Calculated properties

## hexagonal K3P(10-10) contacted by tetragonal Ti3Ge(101)
r2SCAN+rVV10 with HSE06 band edges results
remark: this method failed a lab check: a barrier's change between two metals on one substrate
electron barrier: 0.03 eV
hole barrier: 0.84 eV

## interfacial aluminum impurity on silicon lattice sites, MoSi2(110) on Si(111), incorporated dose: 1.95x10^14 at/cm2
r²SCAN results
remark: an idealized interface; this method failed its lab check
electron barrier: 0.47 eV
hole barrier: 0.31 eV

## β-BaCu4S3(021) contacted by C15 PrMg2(100)
r2SCAN+rVV10 with HSE06 band edges results
remark: this method failed a lab check: a barrier's change between two metals on one substrate; 4f levels left out
electron barrier: 0.00 eV
hole barrier: 0.86 eV

## film of rhombohedral BiFeO3(11-20) on SiC(110) [F-43m]
r2SCAN+rVV10 with HSE06 band edges results
valence offset (film less substrate): -1.31 eV
conduction offset (film less substrate): -0.15 eV